Formula, Symmetry, Method, Heat of formation [eV per atom]
strontium hexafluorophosphate, "P-4m2, No. 115", r2SCAN+rVV10, -3.1